First-principles data

Compound, Space group, Case, Method, Remark, (−1/−2) defect level above the top of the valence band [eV], (−1/−2) defect level below the bottom of the conduction band [eV]
ordered Sc0.125Al0.875N, Cm, "hydrogen atom occupying a nitrogen lattice site (HN), ordered alloy, site 4b, coordination 3 Al + 1 Sc, mean host bond length 1.91 Å", r2SCAN with HSE06 band edges, the host's gap may be too narrow, 4.90, 0.45